Within r²SCAN with semicore states, a Zn atom (bonded to 5 O at 1.94 to 2.31 Å) in amorphous Ga-Zn oxide (Ga:Zn = 1:2) (defect-free, quenched sample 3) (remark: such values missed their lab check; a learned potential made the glass; the sign means little, as η is near 1) is found to have a quadrupole coupling C_Q of ⁶⁷Zn of -20.4 MHz. A Zn atom (bonded to 4 O; 2.05 Å from the defect) at an O vacancy with one H 4.0 Å away (charge -1; as H on metal; the missing O was bonded to 4 Zn; the metals nearest to the vacant site are In at 1.9 Å, Zn at 2.0 Å, Zn at 2.0 Å, Zn at 2.0 Å and In at 3.2 Å) in amorphous In-Zn mixed oxide with a molar In-to-Zn ratio of 1:5 was studied in HSE06 on r²SCAN geometries (remark: such values missed their lab check; a learned potential made the glass; it may ionize in a larger cell; metals trap two of the electrons, and in HSE06 such forms are almost never as stable as charge +1), where its quadrupole coupling C_Q of ⁶⁷Zn equals 17.3 MHz. Within r²SCAN with semicore states, a Zn atom (bonded to 4 O at 1.91 to 2.03 Å) in amorphous Ga-Zn oxide (Ga:Zn = 1:5) (defect-free, quenched sample 7) (remark: such values missed their lab check; a learned potential made the glass) is found to have a quadrupole coupling C_Q of ⁶⁷Zn of -18.0 MHz. A Zn atom (bonded to 4 O at 1.90 to 2.13 Å) in amorphous In-Zn mixed oxide with a molar In-to-Zn ratio of 1:3 (pristine, quenched model 5) was studied in LAK on r²SCAN geometries (remark: such values missed their lab check; a learned potential made the glass), where its quadrupole coupling C_Q of ⁶⁷Zn equals 26.2 MHz.